DFT results

With r2SCAN, we obtain for the Yb-Pd-Tl compound YbPdTl in P-62m, #189 an ytterbium 5d occupation number per atom of 1.7, an ytterbium 5d band centre (filled states only, Fermi level at zero) of -3.31 eV, an ytterbium 4f occupation number per atom of 13.7, an ytterbium 4f band centre (filled states only, Fermi level at zero) of -0.34 eV, a palladium 4d occupation number per atom of 9.3 and a palladium 4d band centre (filled states only, Fermi level at zero) of -3.10 eV.
With r2SCAN, we obtain for Ba2Al2Ge2P in C2/m, #12 a barium 5p occupation number per atom of 6.0, a barium 5p band centre (filled states only, Fermi level at zero) of -13.40 eV, an aluminum 3p occupation number per atom of 2.0, a germanium 4s occupation number per atom of 1.5, a germanium 4s band centre (filled states only, Fermi level at zero) of -7.67 eV and a germanium 4p occupation number per atom of 3.5.
With r2SCAN, we obtain for lanthanum nickel germanide (LaNi4Ge2) in I4/mcm, #140 a lanthanum 5d occupation number per atom of 2.4, a lanthanum 5d band centre (filled states only, Fermi level at zero) of -2.93 eV, a lanthanum 4f occupation number per atom of 0.3, a lanthanum 4f band centre (filled states only, Fermi level at zero) of -1.90 eV, a nickel 3d occupation number per atom of 8.9 and a nickel 3d band centre (filled states only, Fermi level at zero) of -1.93 eV.
With r2SCAN, we obtain for Ni3VSeS3 in R3m, #160 a sulfur 3p occupation number per atom of 4.6 and a sulfur 3p band centre (filled states only, Fermi level at zero) of -4.46 eV.